First-principles data

| Formula | Case | Theory | Remark | Average effective coordination number (ECN) of yttrium atoms | Average bond length around yttrium [Å] | Mean Bader charge qB of yttrium [e] | Shortest Y–H distance [Å] | Mean change of the bond vectors well away from the dopants [Å] |
|---|---|---|---|---|---|---|---|---|
| a free-standing (101) film of 6 cation layers cut from tetragonal (P42/nmc) Hf0.5Zr0.5O2 | indexed on a 3.6 × 3.6 × 5.2 Å cell, Hf and Zr in alternate planes, bare, doped with 1 Y for Hf and 1 interstitial H per 45 Å² cell, dopants in the outermost cation layer | r2SCAN+rVV10 | not checked against measurements | 6.4 | 2.303 | 2.27 | 3.21 | 0.01 |